Simulation summary

ferroelectric orthorhombic hafnia, La_{Hf} defect, charge +1, spin 1, about C1 symmetry, nucleus: O with 1 O at 2.08 Å and 4 Hf at 2.20 to 2.30 Å, 6.36 Å from the atom with the most spin; r2SCAN on HSE06 geometries (remark: a lower, rearranged state exists; the defect's images may have set the spin's place; the electron may be partly the host's own); nuclear quadrupole coupling constant of ¹⁷O -5.64 MHz; Voronoi atomic spin population ρ 0.365 electrons
amorphous InGaZnO4 with 6.9 OH per nm², C atom (in C4H13N2OSn; bonded to 3 H and N; C-N 1.46 Å; one of 2 alike) of the adsorbed product of the step O-Sn(NMe2)3* + H2O → O-Sn(NMe2)2(OH)* + HNMe2 (earlier: Sn(NMe2)4 binds at O-H and loses NMe2 as HNMe2), coverage 0.86 per nm²; PBEsol ΔSCF on r2SCAN+rVV10 geometries (remark: not checked against measurements; one small patch, and a learned potential made the glass; the surface is metastable, as it has a lower form; the product may have lower forms); C 1s core-level shift relative to C bonded to 3 H and N in gas-phase Sn(NMe2)4 -1.27 eV
α-cristobalite SiO2(101) with 4.9 single silanols per nm², reaction O-Ni(EtCp)* + H2O → O-Ni(OH)* + EtCpH (co-reactant's ligand exchange; following O-H* + Ni(EtCp)2 → O-Ni(EtCp)* + EtCpH; the grafted Ni is bonded to one O and one OH of the surface), 1.63 nm² cell; transition-state theory on RPBE//r2SCAN+rVV10 (remark: r2SCAN+rVV10 missed its lab check on barriers; a lower path may exist); log₁₀ of the first-order rate constant for reaction from the adsorbed state, in s⁻¹, at 300 °C 3.2; log₁₀ of the first-order rate constant for reaction from the adsorbed state, in s⁻¹, at 400 °C 4.6
Si(100)(2×1)-F, one F atop each dimer atom, etch step F(g) → F (on its neighbour Si), with the surface's Si-Si parted (the first reaction of F• near the Si-Si dimer bond of (*O)(*Si)(*SiF)SiF; O inserted in one of its back bonds), surface unit cell of 1.18 nm²; HSE06-D3(BJ)//r2SCAN+rVV10 with a CCSD(T) cluster correction (remark: not checked against measurements; its electronic state is in doubt); ΔE from the separated reactants to the product -3.40 eV
AlN (aluminum nitride), (Si_{Al} + Zn_{Al}) complex, charge +1, C1 symmetry, atom: the defect's Si, with 4 N as neighbours; RPBE at r2SCAN's lattice; Einstein frequency along the stiffest axis (all other atoms fixed) 570 cm^-1
cubic scandia, (Mg_{Sc} + H_{i}) complex, charge 0, on the Sc site with 6 O at 2.08 to 2.16 Å, atom: Mg with 1 H at 2.02 Å and 6 O at 2.05 to 2.19 Å, part of the defect; HSE06 ΔSCF on r2SCAN geometries (remark: such values missed their lab check, which had only other elements; the frozen core may make Mg's shifts 10 to 20% too large); Mg 2p core-level shift with respect to Mg_Sc in the -1 charge state 0.43 eV
Ga-Zn-O in the amorphous phase (Ga:Zn at. ratio 2:1), Zn atom (bonded to 4 O; 2.90 Å from the defect) at interstitial H (charge -1; as a hydroxyl; nearest metals Ga at 2.3 Å, Zn at 2.4 Å, Ga at 2.5 Å, Ga at 2.5 Å and Zn at 2.7 Å); HSE06 on r2SCAN geometries (remark: such values missed their lab check; a learned potential made the glass; metals trap two of the electrons; includes a lasting rearrangement of the glass); C_Q(⁶⁷Zn) -31.5 MHz
tetragonal PTO, C_{O} defect, Wyckoff 2c, CN = 2 (Ti), d_avg = 1.97 Å; HSE; highest stable charge state 6 e
CH4/Rh(100); rev-vdW-DF2; length of the longest C-H bond within the adsorbed species 1.11 Å
antiparallel bilayer CdI2-type PbBr2, sliding AbC AcB → AbC BaC, stacking order: bottom → top, anions: uppercase; DFT-LDA (remark: not checked against measurements; the LDA lacks long-range dispersion); interlayer binding energy Eb 7.85 meV/Å^2
unsupported (10-11) film of hexagonal (P-3m1) La2O3, 6 cation layers thick, planes indexed in a 3.9 × 3.9 × 6.1 Å lattice, (2×1) surface mesh, loading of 3 H2O/55 Å² on each face; r2SCAN+rVV10 (remark: not checked against measurements; sensitive to the arrangement of H); absolute electrostatic potential energy difference between the vacuum regions on either side of the slab 0.00 eV; IP − IP_bare (each from the bulk valence band edge and averaged over both faces) 3.01 eV
(0001) face of wurtzite-structure ZnO after hydroxylation, carrying 5.6 OH bridges per nm², surface O atom (bonded to H and Zn, and to B of the adsorbate; donating an H bond to O; 0.6 Å above the adsorbate-free surface's top heavy atom) beside reacted B2H6 (rearranged), areal coverage of 0.92 per square nanometer; HSE06 ΔSCF on r2SCAN+rVV10 geometries (remark: its lab check passed, but had no case like this; the slab has an unscreened polarization field; the slab's own field lowers the top's lines by roughly 0.2 eV against the substrate's; other products may be lower); O 1s core-level binding energy (CLBE, from the surface's pre-adsorption vacuum level, aligned to one measured peak) 534.68 eV; O 1s relative binding energy (substrate line set to zero) 1.57 eV
C54 TiSi2(001)/wurtzite AlN(000-1) (N-terminated) coincidence interface with S at a substitutional Ti site, substitutional on Ti, 1.2 Å off the interface plane, area per solute 0.79 nm², surface cells matched 4:9, θ = 0.1°, ε(AlN) = 2.5% and 1.9%, a < b < c convention; r²SCAN (remark: not checked against measurements; an idealized interface, with no sites tried inside the AlN); segregation energy relative to a substitutional site in bulk TiSi2 (negative = favorable segregation) -1.89 eV
Ni adatom on Ni/Si-terminated δ-Ni2Si(101), ideal bulk truncation, energetically most favorable termination; r²SCAN (remark: this method missed its lab check on pure metals' adatoms; a lower path may exist; may include the magnetism of the slab's underside; uses lower magnetic states in which it wasn't relaxed); migration barrier across [010] 1.24 eV; E_f + Em, diffusion ⊥ [010], stoichiometric, 300 °C 1.88 eV
amorphous Ga-Zn oxide (Ga:Zn = 1:1), Ga atom (bonded to 6 O; to 5 O without the defect; 3.91 Å from the defect) at an O vacancy (charge +2; the missing O was bonded to 4 Zn; nearest metals Zn at 2.3 Å, Zn at 2.5 Å, Zn at 2.7 Å, Zn at 2.7 Å and Ga at 3.3 Å); r²SCAN (remark: such values missed their lab check; a learned potential made the glass); ⁷¹Ga quadrupolar coupling constant C_Q -26.9 MHz; η (EFG) 0.25
4H-SiC (P63mc), vanadium (V, which isn't a vacancy) on Si's site next to interstitial H, 4H polytype, charge -2, spin 1, on the quasi-cubic site of Si, about Cs symmetry, nucleus: V with 1 H at 1.70 Å and 4 C at 2.05 to 2.10 Å, part of the defect and with the most spin; PBEsol on HSE06 geometries; Voronoi atomic spin population ρ 1.622 electrons
amorphous In-Ga-Zn oxide (In:Ga:Zn = 2:3:1), O atom (neighbours Ga at 1.86 Å (which has 4 O), Ga at 1.90 Å (4 O), Ga at 2.09 Å (5 O)), defect-free, quenched sample 7, 1 eV broadening, energy scale calibrated to ZnO's measured peak; LAK with a full core hole on r2SCAN geometries (remark: not checked against measurements; a learned potential made the glass); σ_peak (O K-edge absorption, 1st of 3 peaks) 1.54 Mb; O K-edge absorption cross section at the 2nd of 3 peaks 0.82 Mb; peak absorption cross section σ_peak at the oxygen K edge (3rd peak out of 3) 0.49 Mb
hydroxylated α-Al2O3(0001), with 15.3 bridging OH per nm², Hf atom (in a molecule with no bond to the surface; bonded to 4 N) of intact adsorbed Hf(NEt2)4, coverage 0.73 per nm²; r2SCAN on r2SCAN+rVV10 geometries; Bader charge on Hf in the ground state 2.33 e; Bader charge on core-ionised Hf, counting the hole's positive charge 2.31 e; adsorbate's uptake of Bader electrons in response to core ionisation (overstates the charge transfer) 0.07
(111)-oriented TiN with one NH on every N site of the next growth layer, C atom (bonded to 3 H and O; one of 4 alike) of intact adsorbed Hf(OMe)4, areal coverage of 1.08 per square nanometer; PBEsol ΔSCF on r2SCAN+rVV10 geometries (remark: its lab check passed, but had no case like this; an idealized termination; the hole is probably overscreened in this small cell); C 1s BE (vs. EF, one-point calibration to experiment) 286.19 eV
monoclinic gallium(III) oxide, (C_{O} + Ti_{Ga}) complex, charge 0, spin 1/2, on the Ga site with 6 O at a mean 2.00 Å and the O site with 3 Ga at a mean 1.87 Å, about Cs symmetry, nucleus: O with 3 Ga at 1.87 to 2.08 Å and 1 Ti at 2.14 Å, 2.86 Å from the atom with the most spin, mean of 2 alike; r2SCAN on HSE06 geometries (remark: this charge is never the stable one; in a test radical the isotropic part was over 25% off the all-electron value); isotropic ¹⁷O HFCC -4.28 MHz; uniaxial hyperfine constant b of the oxygen-17 nucleus (A∥ = a + 2b) -1.94 MHz
ZrSiO4 (I41/amd), interstitial Ga, in the lowest form on its migration path; GGA-PBEsol (remark: not checked against measurements); lowest eigenvalue of the elastic dipole tensor in charge state +3, with the Fermi level at the VBM (positive for lattice expansion) 10.9 eV; middle of the three eigenvalues of the elastic dipole P, charge state q = +3, Fermi level pinned at the VBM, P > 0 for expansion 12.8 eV; maximum eigenvalue of the elastic dipole tensor Pij for q = +3 and EF = E_VBM (positive = expansive) 20.0 eV
Ni(EtCp)2 adsorbed on Al/Ni-terminated NiAl(110) precovered with 4.9 C2H5 per nm², 1.64 nm² surface supercell; RPBE//rev-vdW-DF2 (remark: the same calculation in rev-vdW-DF2 missed its lab check on clean surfaces); adsorption energy ΔE_ads (exothermic negative) 0.64 eV; shift in adsorption energy vs. the clean surface (positive if weaker) 0.47 eV
reaction Ir(EtCp)(cod)* + O* → Ir(cyclo[CCH2CH2CHCHCH2CH2CH])(EtCp)* + OH* on Ir(211), cod: 1,5-cyclooctadiene; rev-vdW-DF2 (remark: the barrier may be far too high, as the path may not begin at the reactant's lowest pose); r(C···H) of the scissile bond in the transition structure 1.35 Å; r(H···O) of the newly forming bond in the transition structure 1.29 Å; imaginary frequency of the transition state (magnitude, rigid slab) 1475 cm^-1; Bader charge on the adsorbate in the transition state (net) -0.82 e; ΔZPE‡ (forward) -0.23 eV
heavily doped GaP (F-43m) with 3.12% substitution of P by Ge ([Ge] = 7.7×10²⁰ cm⁻³), periodic charge-neutral doping, pristine r2SCAN lattice constants, SOC not included; LAK on r2SCAN geometries (remark: not checked against measurements); E_VBM − EF 0.174 eV; conduction band minimum relative to the Fermi level 2.245 eV